r²SCAN predicts that Er(ClO$_{4}$)$_{3}$·H$_{2}$O (P$\bar{1}$) has an elastic constant (C11) of 51.4 GPa, an elastic constant (C12) of 16.0 GPa, an elastic constant (C13) of 15.4 GPa, an elastic constant (C22) of 31.2 GPa, an elastic constant (C23) of 27.1 GPa and an elastic constant (C33) of 47.8 GPa.